r2SCAN predicts that scandium rhodium silicide (Sc2RhSi2) (Immm, no. 71) has a magnetic moment of 0.00 Bohr magnetons per atom. r2SCAN predicts that rubidium palladium oxide (Rb4PdO3) (Imma, no. 74) has a magnetic moment of 0.00 Bohr magnetons per atom. r2SCAN predicts that scandium zirconium phosphide (ScZrP) (P-3m1, no. 164) has a magnetic moment of 0.11 Bohr magnetons per atom. vdW-DF3-opt2 predicts that Sillén-type BiBaO2Br has a magnetic moment of 0.00 Bohr magnetons per atom.